Calculated properties

| crystal | space group | system | method | remark | result |
|---|---|---|---|---|---|
| monoclinic Hf0.5Zr0.5O2, space group P21/c, doped with barium (3.12% of cation sites) and containing 1.56% compensating oxygen vacancies | - | epitaxially strained to the (001) plane of the polar phase at -2% biaxial strain, in its own lowest-energy orientation, single Zr16Hf15BaO63 SQS | r2SCAN+rVV10 | - | mean Bader charge of Ba 1.53 e; mean Bader charge of Hf 2.71 e; mean Bader charge of Zr 2.67 e; mean Bader charge of O -1.35 e |
| a-InGaZnO4 model prepared by cooling at 270 K/ps | - | O atom (bonded to 3 In and 1 Ga; 2.59 Å from the defect) at an O vacancy (charge 0; the missing O was bonded to 2 In, 1 Ga and 1 Zn; nearest metals Zn at 1.8 Å, In at 1.9 Å, In at 2.7 Å, Ga at 3.3 Å and Ga at 3.5 Å) | r²SCAN | such values missed their lab check; a learned potential made the glass; includes a lasting rearrangement of the glass | quadrupole coupling C_Q of ¹⁷O 2.61 MHz; field-gradient asymmetry η 0.68 |
| α-Al2O3 | R-3c | B on O's site | DD-RSH-CAM | - | emission width at 300 K (electron capture at charge +3) 1.00 eV |
| bare TiN(100) | - | reaction Ru(C6H6)(chd) → Ru(chd)* + C6H6* (and then C6H6 leaves to the gas; Ru(C6H6)(chd) = (benzene)(1,3-cyclohexadiene)ruthenium), 1.16 nm² cell | r2SCAN+rVV10 | this method missed its lab check on barriers; a higher saddle may lie on the way | transition-state energy (relative to the separated reactants) -0.96 eV |